formula; system; method; remark; ΔE_rem (minimum over sites found, any ligands supplied by the surface) [eV]
initially bare Si(100), with buckled dimers (p(2×2)), after adsorbing 5.1 HCl per nm²; removal of one surface atom as SiCl4(g), 1.18 nm² cell; rev-vdW-DF2//r²SCAN+rVV10; "not checked against measurements; a rebuilt layer, which a real surface needn't reach; an upper bound"; 2.98
I-covered (7.7 per nm²) rearranged C54-TiSi₂(001), starting from the bare surface; removal of one surface atom as SiI4(g), lateral cell area of 1.57 nm²; rev-vdW-DF2//r²SCAN+rVV10; "not checked against measurements; a rebuilt layer, which a real surface needn't reach; an upper bound"; 2.39
oxygen-modified NiSi(010) (initially bare, 14.2 adsorbed O/nm², Pnma indexing with b as the smallest lattice constant); removal of one surface atom as SiO(g), lateral cell area of 1.13 nm²; RPBE//r²SCAN+rVV10; "not checked against measurements; a rebuilt layer, which a real surface needn't reach; an upper bound; the starting surface has a lower form"; 3.82
diamond(100)-(2×1), with one H on each dimer atom, after adsorbing 7.9 O per nm²; removal of one surface atom as CO2(g), lateral cell area of 1.01 nm²; HSE06//r²SCAN+rVV10; "not checked against measurements; an upper bound"; 2.61
I adsorbed on clean Ir(100), coverage 3.4 nm⁻²; removal of one surface atom as IrI3(g), lateral cell area of 1.18 nm²; rev-vdW-DF2//r²SCAN+rVV10; "not checked against measurements; an upper bound"; 9.50
initially bare tetragonal SrTiO3(001), TiO2-ended, after replacing 2.5 O per nm² by 2 Br each; removal of one surface atom as SrBr2(g), 1.21 nm² cell; HSE06//r²SCAN+rVV10; "not checked against measurements; a rebuilt layer, which a real surface needn't reach; an upper bound"; 2.86
H-capped Ge(100)-(2×1) dimer surface, one H per dimer atom, after Br substitution of 1.6 H per square nanometre; removal of one surface atom as GeBr2(g), lateral cell area of 1.28 nm²; HSE06//r²SCAN+rVV10; "not checked against measurements; an upper bound"; 4.40
fluorinated MgO(111), with 13.1 bridging F per nm², after adsorbing 1.1 HF per nm²; removal of one surface atom as MgF2(g), 0.92 nm² cell; r²SCAN+rVV10; "not checked against measurements; an upper bound"; 5.64
F adsorbed on clean Ag(111), coverage 6.9 nm⁻²; removal of one surface atom as Ag(g), lateral cell area of 0.86 nm²; r²SCAN+rVV10; "not checked against measurements; an upper bound"; 3.44
hydroxylated α-Al2O3(1-102), with 4.1 terminal OH and 4.1 bridging OH per nm², after replacing 8.2 OH per nm² by F; removal of one surface atom as AlF3(g), lateral cell area of 1.22 nm²; r²SCAN+rVV10; "not checked against measurements; a rebuilt layer, which a real surface needn't reach; an upper bound; the starting surface has a lower form"; 5.20
reconstructed fluorinated monoclinic HfO₂(-111) surface bearing F, after adsorption of 4.6 HF/nm²; removal of one surface atom as H2O(g), lateral cell area of 1.31 nm²; rev-vdW-DF2//r²SCAN+rVV10; "not checked against measurements; a rebuilt layer, which a real surface needn't reach; an upper bound"; 1.10
O-exchanged, initially bare ZrN(100) (7.2 N nm⁻² replaced); removal of one surface atom as Zr(g), lateral cell area of 0.84 nm²; RPBE//r²SCAN+rVV10; "not checked against measurements; an upper bound"; 6.08
InP(110) surface carrying 10.9 adsorbed bromine atoms per nm², with no adsorbates beforehand; removal of one surface atom as InBr3(g), lateral cell area of 1.47 nm²; rev-vdW-DF2//r²SCAN+rVV10; "not checked against measurements; a rebuilt layer, which a real surface needn't reach; an upper bound"; 1.94
hexagonal 4H-SiC(11-20), initially bare, with H adsorbed at 29.8 per nm²; removal of one surface atom as SiH4(g), lateral cell area of 1.07 nm²; HSE06//r²SCAN+rVV10; "not checked against measurements; a rebuilt layer, which a real surface needn't reach; an upper bound"; 2.23
NH₂/H-terminated GaN(10-10) (NH₂ on every top Ga, H on every top N) with 2.0 HF nm⁻² adsorbed; removal of one surface atom as NH3(g), lateral cell area of 0.99 nm²; RPBE//r²SCAN+rVV10; "not checked against measurements; an upper bound"; 0.14
bare rutile SnO₂(110) after adsorption of 3.1 H per nm²; removal of one surface atom as H2O(g), lateral cell area of 1.29 nm²; rev-vdW-DF2//r²SCAN+rVV10; "not checked against measurements; a rebuilt layer, which a real surface needn't reach; an upper bound; electrons probably enter the slab's conduction band, so it's sensitive to the cell and method; sensitive to the slab's thickness"; 2.19